DFT results

SiO$_2$(101) (α-cristobalite, 4.9 single silanols/nm²), band of the O-H stretch of weakly hydrogen-bonded OH bonded to Si (2 modes per cell) at the reacting site before the step O-HfCl3* + MeNH2 → O-HfCl2(NHMe)* + HCl (earlier: HfCl4 binds at O-H and loses Cl as HCl), A$_{cell}$ = 1.6 nm² | rev-vdW-DF2 | mean bond distance of the stretching bonds 0.974 angstrom